Simulation summary

With a collision-limit estimate on ωB97M-V//PBE0-D3(BJ), we obtain for the gas-phase reaction Si2Cl6 → SiCl3 + SiCl3 (remark: not checked against measurements) a log10 k∞ (s⁻¹), upper bound, 200 °C of -16.1, a log10 k∞ (s⁻¹), upper bound, 300 °C of -9.8 and a log10 k∞ (s⁻¹), upper bound, 400 °C of -5.4.
Calculations on the (102) surface plane of orthorhombic Rh2Si in Pnma, no. 62 (outer planes as cut: Rh/Rh/Rh/Rh at depths of 0.0/0.1/0.3/0.7 Å, axes: 5.5 × 3.9 × 7.4 Å) with optB88-vdW//rev-vdW-DF2 (remark: not checked against measurements) yield a work function of 4.89 eV.
With HSE06 on r2SCAN geometries, we obtain for a Zn atom (bonded to 4 O; 3.70 Å from the defect) at an O vacancy (charge 0; the missing O was bonded to 4 Zn; nearest metals Zn at 1.5 Å, Zn at 1.9 Å, Zn at 2.2 Å, Zn at 2.3 Å and Zn at 3.3 Å) in amorphous InZnO_x (In/Zn = 1/3) (remark: such values missed their lab check; a learned potential made the glass; includes a lasting rearrangement of the glass; the sign means little, as η is near 1) a ⁶⁷Zn NQCC (C_Q) of 22.8 MHz.
Calculations on the tetragonal polymorph of Hf0.5Zr0.5O2 (P42/nmc) with 3.12% of its cation sites taken by Sc and 3.12% by Ta (stress-free, one quasi-random Hf15Zr15ScTaO64 cell) with HSE06 hybrid DFT (remark: not checked against measurements) yield a smallest pseudocubic lattice constant of 5.062 Å, an intermediate pseudocubic lattice constant of 5.063 Å and a longest pseudocubic lattice constant of 5.195 Å.
With r2SCAN+rVV10, we obtain for the etch step (*O)3SiCl + HCl(g) → (*O)2SiCl2 + *OH (HCl breaking the Si-O back bond) on SiO2 (amorphous, OH surface density 4.1/nm²) (at the Si that starts bonded to O at 1.61, O at 1.62, O at 1.64 and Cl at 2.04 Å, whose 1.64 Å bond breaks, 1.45 nm² cell) (remark: one patch of a glass that a learned potential made; one site of one small amorphous model; the reference surface relaxed to a lower form; the surface is metastable, as it has a lower form) an E_HOMO − E_vac of the slab before reaction of -7.96 eV, a pre-reaction lowest unoccupied energy level of the slab with respect to vacuum of -1.66 eV and a change in surface-normal dipole per cell at the TS vs. the pre-reaction surface (outward positive) of -0.39 e Å.
With optB88-vdW//rev-vdW-DF2, we obtain for the reaction Ru(acac)2(CO)2* + O* → Ru(acac)2(CO)* + CO2* on Ru(0001) (acac: acetylacetonate) (remark: the same calculation in rev-vdW-DF2 missed its lab check; only an estimate, as no saddle converged) an ETS − EIS, with the reactants adsorbed separately as the initial state of 1.10 eV.
With r2SCAN-D4//ωB97X-D3(BJ), we obtain for electron ionization of gaseous LaH2(OH) with neutral loss of LaH2 to leave OH⁺ and 2 free electrons (remark: not checked against measurements) a 0 K thermochemical limit for the reaction of 18.26 eV.
Calculations on Sb in place of one Ta atom 2.2 Å below the Ta(110) surface with RPBE on rescaled rev-vdW-DF2 geometries (remark: the same calculation in rev-vdW-DF2 missed its lab check on pure metals) yield an E_form(Sb_Ta) with respect to SbH3(g) − 3/2 H2(g) and solid Ta of -0.60 eV and a solute segregation energy (zero at the corresponding site 4.6 Å deep, negative where this site is more stable) of 0.54 eV.
With r2SCAN+rVV10, we obtain for the removal of one surface atom as SiF3(g) on Si(110), with one H on each top Si atom, after adsorbing 3.2 HF per nm² (1.25 nm² cell) (remark: not checked against measurements; a rebuilt layer, which a real surface needn't reach; an upper bound) a minimum removal energy over the sites sampled, any ligands coming from the surface of 3.02 eV.
Calculations on a Si dangling bond (backed by two O and one Si) near the interface of SiO2 on Si(001) (model 2) (0.9 Å into the amorphous SiO2 from interface 1, total charge 0, reaction: Si-H + H2O → Si-OH + H2) with HSE06 hybrid DFT (remark: one path at one site in one model; the products have a lower arrangement; not checked against measurements) yield a backward barrier of 1.41 eV and an energy of reaction (final minus initial state) of 0.16 eV.
With r2SCAN meta-GGA, we obtain for an O atom (bonded to 3 Ga; 3.03 Å from the defect) at an O vacancy (charge 0; the missing O was bonded to 3 Ga; nearest metals Ga at 1.6 Å, Ga at 1.6 Å, Ga at 1.9 Å, Ga at 3.4 Å and Ga at 3.5 Å) in amorphous-phase Ga2O3 (remark: not checked against measurements; a learned potential made the glass; with the core hole its sign may differ) a ΔEB(O 1s, initial state) with respect to the pristine-film O average of 0.44 eV and an initial-state ΔBE(O 1s) vs. the same atom without the defect of -0.01 eV.
Calculations on gaseous Te(NMe2)⁺ (singlet, cation of: (dimethylamido)tellurium) with ωB97X-D3(BJ) yield a Te–N distance of 1.896 Å.
Calculations on the H interstitial complexed with an O monovacancy in bixbyite diindium trioxide (net spin 1 μB at charge +2 and 0 μB at charge +1, in a metastable form at charge +1) with HSE06 hybrid DFT (remark: one charge is never the lowest (negative U); the pair isn't bound at some charges; such energies were too low in their lab check) yield an E_abs for electron photoemission to the conduction band from q = +1 (vertical) of 0.73 eV.
With scalar-relativistic r2SCAN, we obtain for a pair of neutral Ar and Xe atoms in vacuum (lowest electronic state found, relative to the separate atoms) (remark: this method missed its lab check on noble gases' repulsion below 80 eV) an interaction energy at a separation of 1.2 Å of 95.10 eV, an interaction energy at a separation of 1.3 Å of 67.84 eV, an interaction energy at a separation of 1.4 Å of 48.95 eV, an interaction energy at a separation of 1.5 Å of 36.20 eV, an interaction energy at a separation of 1.6 Å of 27.27 eV and an interaction energy at a separation of 1.8 Å of 15.65 eV.
With ωB97M-V//PBE0-D3(BJ), we obtain for the gas-phase reaction Al(C2H5)2(dmap) → Al(CH3N(CH3)CHCH(CH3)O)(C2H5) + C2H6 (dmap: 1-dimethylamino-2-propoxide) (remark: this method missed its lab check on main-group barriers) an enthalpy barrier at 298 K for one step of 252.4 kJ/mol.
Calculations on HfCp(NMe2)3 adsorbed on bare Ti(0001) (coverage 0.84 per nm², intact) with r2SCAN+rVV10 (remark: the slab's magnetism is unchecked; the slab's magnetism is probably much exaggerated; at best metastable, as a reacted form is lower in r2SCAN+rVV10) yield a deformation energy of the substrate of 0.54 eV, an adsorbate strain energy (distortion/interaction analysis) of 4.29 eV, an interaction energy (E_int) of the distorted fragments, adsorbate and surface of -7.95 eV and a dispersion component of the adsorption energy from the nonlocal correlation functional of -0.92 eV.